DFT results

Crystal; Space group; Method; Resistivity times mean free path, ρλ (mean over directions) [10⁻¹⁶ Ω m²]; Resistivity times mean free path, ρλ (in the basal plane) [10⁻¹⁶ Ω m²]; Resistivity times mean free path, ρλ (along c) [10⁻¹⁶ Ω m²]; Poisson's ratio (Hill average); Longitudinal speed of sound in a polycrystal [km/s]; Transverse speed of sound in a polycrystal [km/s]
TaTiW2; P4/mmm; DFT (PBEsol); 4.681; 4.775; 4.503; 0.370; 4.568; 2.075
ZrWN; P3m1; r2SCAN meta-GGA; 13.14; 13.63; 12.27; 0.286; 5.963; 3.263